orthorhombic NiGe (Pnma), (100) surface, 10.7 Å film / DFT-PBE / γ_surf: 1.8 J/m^2
Co₂Cu intermetallic (P3̄m1) / DFT-PBEsol / lowest zone-centre optic mode frequency (negative when imaginary): 105.7 cm-1